optB86b-vdW predicts that a heterobilayer with GaSe-structured AlS on top of polar α-In2Se3 (2×2 on √3×√3 cells, rotated by 30°, the polar layer strained to fit, as the polar layer's dipole switches from away from GaSe-type AlS to toward it) (remark: not checked against measurements; sensitive to the choice of valence shells) has a change in total energy per unit area of 0.51 meV/Å^2. rev-vdW-DF2 gives O adsorbed on the Ir(211) surface with 1.6 preadsorbed EtCp ligands per nm² (lateral cell area: 1.82 nm²) a closest O(ads)–Ir(surf) contact of 1.92 Å. DD-PBE0 on HSE06 geometries gives S at the O position (SO) in ordered Hf0.5Zr0.5O2 [Pc] (polar orthorhombic phase, Hf and Zr in alternate (001) planes, charge -1, spin 1/2, on the O site with 1 Hf and 2 Zr at a mean 2.11 Å, about C1 symmetry, nucleus: Zr with 7 O at 2.09 to 2.22 Å, 3.19 Å from the atom with the most spin) (remark: hardly checked against measurements for such a metal; much of the isotropic part may be the PAW potential's error; the isotropic part is numerically unsure by about 3 MHz; the orbital term is left out, and may be large; the isotropic part lacks core polarization) an isotropic hyperfine parameter a for zirconium-91 of 37.1 MHz. PBE0-D3(BJ) on r2SCAN+rVV10 geometries gives one NH3 molecule in borosilicate glass with an atomic ratio B:Si = 4:15 (modeled as Si30B8O72) (lowest-energy interstitial site of one cell, centre 2.13 Å from the nearest pristine host atom, shortest contact with the host N···B 1.66 Å) (remark: not checked against measurements; the glass is a bond-switching model) a solution energy (relative to the free gas, negative if bound) of -1.06 eV. HSE06 on r2SCAN geometries predicts that α-Ga2O3:Sb (R-3c) with Sb_Ga on 6.25% of Ga sites, 2.6×10²¹ cm⁻³ (periodically doped with neutral impurities, r2SCAN cell parameters from before doping, excluding SOC) (remark: not checked against measurements) has a Sb p level center in the CB above the VBM of 7.54 eV, a bottom of the Sb p level in the conduction band (above the valence band edge) of 7.25 eV, a top of the Sb-p-derived conduction-band states above the valence band maximum of 7.83 eV, an occupation of the Sb p-like state in the conduction band of 0.0 % and a share on Sb of the Sb p level in the conduction band of 33 %. ωB97M-V/SMD//B3LYP-D4 gives the second intermediate in the aqueous cleavage of the Si-N bond of Si(OSiH3)2(NH2)-NHSiH3 (a cluster model of silicon oxynitride) by HF with H3PO4 (3 further explicit waters, etchant at 1 mol/L, its parts already together, associative path; at this point: adduct) a WBI of the Si–N bond to the leaving group of 0.44, an IAO partial charge of the central Si of 1.85 e and a partial charge on the leaving nitrogen from intrinsic atomic orbital analysis of -0.93 e. LAK on r2SCAN geometries predicts that an In atom (bonded to 5 O at 2.07 to 2.33 Å) in amorphous oxide of In and Ga in the atomic ratio 1:2 (pristine, quenched model 3) (remark: such values missed their lab check, which had only other elements; a learned potential made the glass) has a ¹¹⁵In quadrupolar coupling constant C_Q of 268 MHz. DFT (r2SCAN) predicts that a Ga vacancy near the interface of SiO2 on the polar faces of Al0.25Ga0.75N (1.2 Å into the Al0.25Ga0.75N from interface 2, the N face, (000-1), of Al0.25Ga0.75N against SiO2, at a site bonded to 4 N, Fermi level at the VBM of Al0.25Ga0.75N, against α-Ga) (remark: one site in one model; the defect moves or rebonds away from this site; not converged with the cell's size; an unsure charge correction; not checked against measurements) has a ΔHf (q = -3) of 10.48 eV. HISS gives interstitial H near the interface of nitrided SiO2 on Si(110) (depth of 5.1 Å in amorphous SiO2 from interface 2, 1 O neighbor(s) in charge state +1, 1 Si neighbor(s) in charge state -1) (remark: one site in one model; its depth differs with its charge; the same calculation in HSE06 missed its lab check) an E(+1/-1) − EV, with EV of Si of 1.01 eV. LAK on r2SCAN geometries predicts that an O atom (of a hydroxyl; neighbours Ga at 1.93 Å (which has 4 O), Zn at 1.95 Å (4 O); H at 0.981 Å; 0.98 Å from the defect) at an O vacancy holding two H (charge +2; as one H on metal and a hydroxyl; the missing O was bonded to 2 Ga and 1 Zn; nearest metals Ga at 1.9 Å, Ga at 2.2 Å, Zn at 2.6 Å, Ga at 3.0 Å and Ga at 3.6 Å) in amorphous indium gallium zinc oxide with an atomic ratio of In:Ga:Zn = 1:4:1 (remark: such values missed their lab check; a learned potential made the glass; the sign means little, as η is near 1) has a NQCC C_Q for ¹⁷O of -5.80 MHz and an electric-field-gradient (EFG) asymmetry η of 0.95. DFT (r2SCAN) predicts that MgZnO2:Mo (Pmc2₁, No. 26) with Mo substituting for 3.12% of the Mg (6.6×10²⁰ cm⁻³) (ordered alloy, periodic array of neutral dopants, at the undoped r2SCAN lattice, site symmetry 1, no spin-orbit coupling) (remark: not checked against measurements; another form is close in energy, and other methods may prefer it) has a cell volume times rms matrix element of the dopant potential between conduction states separated by 0.56 Å⁻¹ and lying 0.78 eV from the band edge of 68 eV Å³. transition-state theory on HSE06-D3(BJ)//r2SCAN+rVV10 gives the reaction N-H* + V(NMe2)4 → N-V(NMe2)3* + HNMe2 (first ligand exchange) on β-Si3N4(0001) terminated with 6.0 NH2 and 6.0 NH groups per nm² (lateral cell area of 1.50 nm²) (remark: r2SCAN+rVV10 missed its lab check on barriers) a log10 of the rate constant in s⁻¹ from the adsorbed state at 100 °C of -6.0, a log10 of the rate constant in s⁻¹ from the adsorbed state at 200 °C of -2.1, a log10 of the rate constant in s⁻¹ from the adsorbed state at 300 °C of 0.4 and a log10 of the rate constant in s⁻¹ from the adsorbed state at 400 °C of 2.2. HSE06 on r2SCAN geometries predicts that an O atom (bonded to 3 In and 1 Zn; 3.47 Å from the defect) at interstitial H (charge -1; as a hydroxyl; nearest metals In at 2.4 Å, In at 2.5 Å, Zn at 2.6 Å, In at 2.7 Å and In at 2.8 Å) in amorphous oxide of In and Zn in the atomic ratio 2:1 (remark: such values missed their lab check; a learned potential made the glass; it may ionize in a larger cell; metals trap two of the electrons, and in HSE06 such forms are almost never as stable as charge +1; includes a lasting rearrangement of the glass) has a NQCC C_Q for ¹⁷O of 2.88 MHz. DFT (LDA) predicts that antipolar orthorhombic Pbca ZrO2 with a lanthanum cation fraction of 6.25% and a compensating oxygen-vacancy concentration of 1.56% of O sites (epitaxially strained to the (001) plane of the polar phase at +1% biaxial strain, in its own lowest-energy orientation, single Zr30La2O63 SQS) (remark: not checked against measurements) has a shortest pseudocubic lattice parameter of 4.981 Å, an intermediate pseudocubic lattice parameter of 5.092 Å and a maximum pseudocubic lattice parameter of 5.291 Å. PBEsol ΔSCF on r2SCAN+rVV10 geometries gives an F atom (in HF; bonded to H; accepting 2 H bonds from N, donating an H bond to N) of reacted ClF3 (split into ClF2 (with no bond to the surface) and F (on H)) on AlN(0001), with NH2 on three in four of the top Al atoms and NH3 on the rest (coverage 1.00 per nm²) (remark: its lab check passed, but had no case like this; the slab has an unscreened polarization field; the slab's own field lowers the top's lines by roughly 0.55 eV against the substrate's; other products may be lower) an EB(F 1s) (adsorbate-free surface E_vac = 0, calibrated to one experimental line) of 687.58 eV. DFT (r2SCAN) predicts that a Si dangling bond (backed by three O) near the interface of SiO2 on Si0.5Ge0.5(001) strained to Si (3.6 Å into the amorphous SiO2 from interface 2, total charge 0, reaction: Si• + NH3 → Si-NH2 + H) (remark: one path at one site in one model; the bonds that change differ from those named; an end point may not be fully relaxed; the products have a lower arrangement; not checked against measurements) has an EFS − E(DB⁰) − E(NH3, gas) of -0.20 eV.